When an O atom (bonded to 1 In, 2 Ga and 1 Zn; 3.40 Å from the defect) at interstitial H (charge +1; as a hydroxyl; nearest metals Zn at 2.4 Å, In at 2.6 Å, Zn at 2.8 Å, Ga at 3.2 Å and Ga at 3.4 Å) in amorphous multicomponent oxide with In, Ga and Zn cations in a mole ratio of 3:2:1 is calculated with r2SCAN (remark: not checked against measurements; a learned potential made the glass; without the cell's charged background, about 0.2 eV higher per unit of positive charge; with the core hole its sign may differ), the initial-state O 1s binding-energy shift (relative to its element's mean in the defect-free film) is 0.04 eV and the initial-state O 1s binding-energy shift (relative to the same atom without the defect) is 0.13 eV.
We ran r2SCAN on an O atom (bonded to 2 Ga and 1 Zn; 2.56 Å from the defect) at an O vacancy (charge 0; the missing O was bonded to 3 Ga; nearest metals Ga at 1.4 Å, Ga at 1.9 Å, Ga at 2.7 Å, Zn at 3.2 Å and Ga at 3.5 Å) in amorphous Ga-Zn oxide (Ga:Zn = 2:1) (remark: not checked against measurements; a learned potential made the glass; with the core hole its sign may differ) and found that its initial-state O 1s binding-energy shift (relative to its element's mean in the defect-free film) is 0.05 eV and its initial-state O 1s binding-energy shift (relative to the same atom without the defect) is 0.23 eV.
When an O atom (bonded to 1 In and 3 Zn; 3.00 Å from the defect) at an O vacancy holding two H (charge +2; as one H on metal and a hydroxyl; the missing O was bonded to 1 In and 3 Zn; nearest metals Zn at 1.9 Å, Zn at 2.0 Å, In at 2.2 Å, Zn at 2.2 Å and Zn at 2.8 Å) in amorphous In-Zn mixed oxide with a molar In-to-Zn ratio of 1:2 is calculated with r2SCAN (remark: not checked against measurements; a learned potential made the glass; without the cell's charged background, about 0.2 eV higher per unit of positive charge; with the core hole its sign may differ), the initial-state O 1s binding-energy shift (relative to its element's mean in the defect-free film) is -0.05 eV and the initial-state O 1s binding-energy shift (relative to the same atom without the defect) is -0.13 eV.
When an O atom (bonded to 1 Ga and 3 Zn; 2.76 Å from the defect) at interstitial H (charge -1; as a hydroxyl; nearest metals Zn at 2.3 Å, Zn at 2.3 Å, Ga at 2.4 Å, Zn at 2.4 Å and Zn at 2.6 Å) in amorphous Ga-Zn mixed oxide with a molar Ga-to-Zn ratio of 1:5 is calculated with r2SCAN (remark: not checked against measurements; a learned potential made the glass; it may ionize in a larger cell; metals trap two of the electrons, and in HSE06 such forms are almost never as stable as charge +1; without the cell's charged background, about 0.2 eV higher per unit of positive charge; with the core hole its sign may differ), the initial-state O 1s binding-energy shift (relative to its element's mean in the defect-free film) is 0.51 eV and the initial-state O 1s binding-energy shift (relative to the same atom without the defect) is -0.09 eV.
When an O atom (bonded to 3 In and 1 Zn; 2.58 Å from the defect) at an O vacancy holding one H (charge +1; as H on metal; the missing O was bonded to 4 In; nearest metals In at 2.1 Å, In at 2.2 Å, In at 2.6 Å, In at 2.6 Å and In at 3.7 Å) in amorphous In-Ga-Zn oxide (In:Ga:Zn = 3:1:1) is calculated with r2SCAN (remark: not checked against measurements; a learned potential made the glass; without the cell's charged background, about 0.2 eV higher per unit of positive charge; with the core hole its sign may differ), the initial-state O 1s binding-energy shift (relative to its element's mean in the defect-free film) is 0.30 eV and the initial-state O 1s binding-energy shift (relative to the same atom without the defect) is 0.37 eV.
We ran r2SCAN on an O atom (neighbours In at 2.05 Å (which has 4 O), In at 2.14 Å (4 O), In at 2.24 Å (6 O), In at 2.51 Å (6 O); 1.92 Å from the defect) at an O vacancy with one H 3.8 Å away (charge -1; as H on metal; the missing O was bonded to 3 In; the metals nearest to the vacant site are In at 1.8 Å, In at 1.9 Å, In at 2.2 Å, In at 3.5 Å and In at 3.5 Å) in amorphous In2O3 (remark: not checked against measurements; a learned potential made the glass; it may ionize in a larger cell; metals trap two of the electrons, and in HSE06 such forms are almost never as stable as charge +1; without the cell's charged background, about 0.2 eV higher per unit of positive charge; with the core hole its sign may differ) and found that its initial-state O 1s binding-energy shift (relative to its element's mean in the defect-free film) is -0.03 eV and its initial-state O 1s binding-energy shift (relative to the same atom without the defect) is 0.47 eV.
When an O atom (bonded to 2 In and 1 Ga; 2.74 Å from the defect) at interstitial H (charge -1; as a hydroxyl; nearest metals Ga at 2.4 Å, Ga at 2.5 Å, In at 2.6 Å, Ga at 3.0 Å and Ga at 3.1 Å) in amorphous In-Ga oxide (In:Ga = 1:5) is calculated with r2SCAN (remark: not checked against measurements; a learned potential made the glass; metals trap two of the electrons, and in HSE06 such forms are almost never as stable as charge +1; without the cell's charged background, about 0.2 eV higher per unit of positive charge; with the core hole its sign may differ), the initial-state O 1s binding-energy shift (relative to its element's mean in the defect-free film) is -0.14 eV and the initial-state O 1s binding-energy shift (relative to the same atom without the defect) is -0.13 eV.
When an O atom (bonded to 1 In and 2 Ga; 3.44 Å from the defect) at interstitial H (charge +1; as a hydroxyl; nearest metals Ga at 2.4 Å, Ga at 2.4 Å, Ga at 3.0 Å, Ga at 3.1 Å and In at 3.4 Å) in amorphous In-Ga oxide (In:Ga = 1:2) is calculated with r2SCAN (remark: not checked against measurements; a learned potential made the glass; without the cell's charged background, about 0.2 eV higher per unit of positive charge; with the core hole its sign may differ), the initial-state O 1s binding-energy shift (relative to its element's mean in the defect-free film) is -0.82 eV and the initial-state O 1s binding-energy shift (relative to the same atom without the defect) is 0.01 eV.